Computed values

| formula | space group | theory | remark | result | experiment |
|---|---|---|---|---|---|
| CrLiRb<sub>2</sub>F<sub>6</sub> | Fm-3m, cubic | r2SCAN+U | the magnetic order is undecided | max. atomic moment 2.42 μB; magnetic polarization J 0.26 T; lowest energy among non-FM spin configurations, referenced to FM 0.0 meV per magnetic atom | - |
| ordered Hf<sub>0.5</sub>Ti<sub>0.5</sub>O<sub>2</sub> | P-4m2, tetragonal | r2SCAN meta-GGA | - | mass density 7.68 g cm⁻³; atomization energy per atom 7.16 eV per atom | Hf0.5Ti0.5O2 (Pbcn): density 7.21 g/cm³ |
| Tl<sub>2</sub>RbF<sub>3</sub> | P4/mmm, tetragonal | r2SCAN meta-GGA | - | volume per atom 19.1 Å³ per atom | - |
| SnClF<sub>3</sub> | I4mm, tetragonal | HSE06 hybrid DFT | - | calculated E<sub>g</sub>^dir 4.02 eV | - |